Computed values

- tetragonal NbVCo2 (P4/mmm): r2SCAN rigidity modulus 85.9 GPa, Young's modulus (Y) 225 GPa, Poisson's ratio 0.31, mass density 8.14 g/cm^3, bulk modulus of elasticity 199 GPa, A_U 0.18
- trigonal La3ON2 (P-3m1): r2SCAN rigidity modulus 67.5 GPa, Young's modulus (Y) 173 GPa, Poisson's ratio 0.28, mass density 7.05 g/cm^3, bulk modulus of elasticity 129 GPa, A_U 0.02
- Sr3GaAlSi2 (Imm2): r2SCAN rigidity modulus 35.2 GPa, Young's modulus (Y) 84.3 GPa, Poisson's ratio 0.20, mass density 3.60 g/cm^3, bulk modulus of elasticity 46.3 GPa, A_U 0.17
- tetragonal Y2Ni3PtP4 (P-4m2): r2SCAN rigidity modulus 60.2 GPa, Young's modulus (Y) 160 GPa, Poisson's ratio 0.33, mass density 7.51 g/cm^3, bulk modulus of elasticity 155 GPa, A_U 0.29
- La2Cu2As3O (P21/m): r2SCAN rigidity modulus 33.1 GPa, Young's modulus (Y) 87.7 GPa, Poisson's ratio 0.32, mass density 6.84 g/cm^3, bulk modulus of elasticity 82.4 GPa, A_U 3.0
- monoclinic Sr2ZrMoO6 (P21/c): r2SCAN+U rigidity modulus 80.9 GPa, Young's modulus (Y) 209 GPa, Poisson's ratio 0.29, mass density 5.68 g/cm^3, bulk modulus of elasticity 167 GPa, A_U 0.23
- Sc2Ga (P63/mmc): r2SCAN rigidity modulus 46.0 GPa, Young's modulus (Y) 115 GPa, Poisson's ratio 0.25, mass density 4.34 g/cm^3, bulk modulus of elasticity 77.0 GPa, A_U 0.51
- monoclinic Mg6InGa (C2/m): r2SCAN rigidity modulus 22.0 GPa, Young's modulus (Y) 56.8 GPa, Poisson's ratio 0.29, mass density 3.22 g/cm^3, bulk modulus of elasticity 45.3 GPa, A_U 0.11